Simulation summary

r2SCAN gives a neutral native Ti interstitial (Ti_i) in TiSb2 (I4/mcm) (supercell of 24 atoms) a DOS near EF (about ±0.4 eV) of 0.526 states/eV per atom.